First-principles data

CsLiWO4 (F-43m) | r2SCAN, averaged at 300 K | average effective mass of holes 3.85 m_0
BiAlTeO6 (P312) | r2SCAN+D4, averaged at 300 K | average effective mass of holes 0.68 m_0